Simulation summary

At the r2SCAN level, Ca5Sn4 (space group C2/m) shows an average net Bader charge per Ca atom of 1.34 e and an average net Bader charge per Sn atom of -1.67 e.
According to r2SCAN, LaRh3As2 (space group C2/m) has an average atomic basin volume of lanthanum from Bader analysis of 20.0 Å³, an average atomic basin volume of rhodium from Bader analysis of 17.3 Å³ and an average atomic basin volume of arsenic from Bader analysis of 16.7 Å³.
According to r2SCAN+U, SrNi3(CO3)4 (space group R32) has a me* (∥ ab) of 6.5 m_e and an electron mass parallel to the c-axis of 18 m_e.
At the r2SCAN level, ScAlB4 (space group Cmmm) shows an average net Bader charge per Sc atom of 1.64 e, an average net Bader charge per Al atom of 2.28 e and an average net Bader charge per B atom of -0.98 e.
At the r2SCAN level, Y2RuIr (space group Fm-3m) shows an yttrium 4d occupation number per atom of 2.1, a mean energy of the filled yttrium 4d states measured from the Fermi level of -2.19 eV, a ruthenium 4d occupation number per atom of 7.5, a mean energy of the filled ruthenium 4d states measured from the Fermi level of -1.47 eV, an iridium 5d occupation number per atom of 8.1 and a mean energy of the filled iridium 5d states measured from the Fermi level of -2.37 eV.
According to r2SCAN+rVV10, Rb(NH3)2I (space group C2/c) has a minimum nitrogen–hydrogen bond distance d_min of 1.02 Å, a minimum hydrogen–iodine bond distance d_min of 3.00 Å and a minimum rubidium–nitrogen bond distance d_min of 3.03 Å.
At the r2SCAN level, ZrTiCo2 (space group Cmcm) shows an abs. cross section per particle volume (small sphere in water, 400–700 nm) of 9.6 μm²/μm³ and an abs. cross section per particle volume (small sphere in water, 700–1350 nm) of 6.5 μm²/μm³.
At the r2SCAN level, Sc6Ru5Pd (space group Immm) shows a ⟨ε2^inter⟩ (800–2500 nm) of 19.